First-principles data

- tetragonal AuZr$_{2}$ (001) surface (space group I4/mmm), 5.7 Å film: SevenNet-l3i5 (machine-learned potential) surface formation energy 1.6 J/m²
- TaNb2P3 (space group P-6m2), (11-20) surface, 8.3 Å film: PBE surface formation energy 2.4 J/m²
- L10 CoNi (110) surface, 10.3 Å film: LDA (remark: doubtful: it includes the strain energy of another functional's geometry) surface formation energy 3.1 J/m²
- trigonal Hf$_{2}$Zr$_{2}$CN$_{3}$ (11$\bar{2}$0) surface (space group P$\bar{3}$m1), 6.3 Å film: MACE-MPA-0 (machine-learned potential) surface formation energy 2.4 J/m²
- orthorhombic PdNiSi$_{2}$ (010) surface (space group Pmn2$_{1}$), 5.3 Å film: SevenNet-0 (machine-learned potential) surface formation energy 1.1 J/m²
- SnHfO4 (space group I41md), (110) surface, 9.7 Å film: LDA (remark: doubtful: it includes the strain energy of another functional's geometry) surface formation energy 1.6 J/m²
- rutile ZnF$_{2}$ (110) surface, 13.6 Å film: r2SCAN surface formation energy 0.6 J/m²
- orthorhombic ordered PtGe$_{0.5}$Si$_{0.5}$ (100) surface (space group Pmn2$_{1}$), 3.6 Å film: r2SCAN surface formation energy 1.0 J/m²